[r2SCAN] B4 Ca1 Y1 (P6/mmm, no. 191), on the lattice of CaScB4: electron-phonon resistivity at 300 K = 25.9 uOhm cm
[LDA] ordered Ga0.5Al0.5N (P3m1, no. 156): harmonic mean of the directional hole effective masses = 0.759 m_0
[r2SCAN] Al1 In1 N3 Sc1 (P3m1, no. 156), -1% biaxial strain in the (0001) plane: total energy per atom referenced to zero strain = 3.800 meV/atom, average in-plane stress (tensile positive) = -5.372 GPa
[LDA] Pt2 Sr1 Zn3 (P6/mmm, no. 191): density of states N(E) averaged over approximately EF ± 0.2 eV = 0.351 states/eV per atom